First-principles data

The reaction Si-H + H2S → Si-SH + H2 of one molecule with one Si-H bond in amorphous Si:H at 10 at.% H concentration (cell composition H12Si108) (bond with min. ETS among those tested) was studied in r2SCAN on r2SCAN+rVV10 geometries (remark: barely checked against measurements; a learned potential made the glass; probably about 0.2 eV too low, to judge by coupled cluster on molecules; a higher saddle may lie on the way; the gap nearly closes, so one determinant may be unreliable; includes the molecule's move from another atom, where it may react more easily), where its activation energy relative to the molecule's lowest-energy state next to the bond equals 1.19 eV.
Within LAK with a full core hole on r2SCAN geometries, the mean spectrum of 8 random O atoms in amorphous Ga-Zn-O with Ga:Zn = 2:1 (defect-free, melt-quenched sample 6, broadened by 1 eV, energy scale aligned to the experimental peak of ZnO) (remark: such values missed their lab check; a learned potential made the glass) is found to have a rising-edge energy at 0.25 Mb in the O K-edge absorption spectrum of 532.65 eV, a center of gravity of the O K-edge absorption from 528 to 548 eV of 538.76 eV and a photon energy hν of the single maximum in the O K-edge photoabsorption cross-section of 534.8 eV.
The reaction Al-O + HCl → Al-Cl + H-O of one molecule with one Al-O bond in vitreous Al3O3N (a single 1.83 Å bond taken as typical, Al under attack has 4 Al–O and 1 Al–N bonds, leaving O bridges 3 Al with angles of 114° and 129° to the attacked bond) was studied in rev-vdW-DF2 on r2SCAN+rVV10 geometries (remark: the same calculation in r2SCAN+rVV10 missed its lab check on reaction energies; a learned potential made the glass; other bonds change too; the search is unsure in glasses with a metal; the molecule falls apart with no barrier; the attacked bond doesn't fully break), where its energy of reaction from the separated gas molecule and glass, negative when energetically favored equals 3.02 eV.
Within DD-RSH-CAM, a Ru dopant on a Si site in Si2CN4 [Aea2] (remark: less sure for a partly filled d or f shell) is found to have a transition level ε(+/0) measured from the VBM of 1.79 eV, a transition level ε(+/0) measured down from the CBM of 5.67 eV, a transition level ε(0/-) measured from the VBM of 3.32 eV and a transition level ε(0/-) measured down from the CBM of 4.14 eV.